DFT results

- rhombohedral YOF (R-3m), H on O's site: r²SCAN with HSE06 band edges (remark: the carriers may be the host's own; a further charge may be stable; this method missed its lab check) highest stable charge state 1 e, minimum stable charge q_min -1 e
- sapphire (Al2O3), Ta substitutional on Al: DFT-HSE06 highest stable charge state 2 e, minimum stable charge q_min -2 e
- alpha-GeSe (Pnma), interstitial Cr: r²SCAN+rVV10 with HSE06 band edges (remark: a lower state may be missing; a further charge may be stable) highest stable charge state 2 e, minimum stable charge q_min 0.00 e
- gamma-InSe (R3m), Cl on Se's site, on the 3a site with 3 In neighbours at a mean 2.65 Å: r²SCAN+rVV10 with HSE06 band edges (remark: this method missed its lab check) highest stable charge state 1 e, minimum stable charge q_min 0.00 e
- beta-Si3N4 (P6_3/m), C substitutional on Si: DD-RSH-CAM (remark: a charge may not be stable; the carriers may be the host's own) highest stable charge state 2 e
- cubic BAs (F-43m), W substitutional on B: DFT-HSE06 highest stable charge state 1 e, minimum stable charge q_min -1 e
- zinc-blende InSb (F-43m), interstitial Zn: DD-RSH-CAM (remark: a lower state may be missing; a charge may not be stable; a further charge may be stable; this method missed its lab check) highest stable charge state 2 e
- ZrO2 (Pca21), S on O's site, on the 4a site with 3 Zr + 1 O neighbours at a mean 2.23 Å: r²SCAN with HSE06 band edges (remark: a further charge may be stable) highest stable charge state 4 e, minimum stable charge q_min 0.00 e
- cristobalite-like GeSe2 (I-42d), Cl substitutional on Se: r²SCAN+rVV10 with HSE06 band edges (remark: this method missed its lab check) highest stable charge state 1 e, minimum stable charge q_min -1 e
- alpha-Ga2O3 (R-3c), interstitial Cu atom: r²SCAN with HSE06 band edges (remark: a further charge may be stable; a lower state may be missing) highest stable charge state 3 e, minimum stable charge q_min 0.00 e
- GeSi3 (P-4m2), interstitial P atom, chemically ordered alloy: DD-RSH-CAM (remark: a lower state may be missing; this method missed its lab check) highest stable charge state 1 e, minimum stable charge q_min -1 e
- single Mo vacancy in a freestanding 2H-MoSe2 monolayer: DFT-HSE06 most positive stable charge state 1 e, most negative thermodynamically stable charge -1 e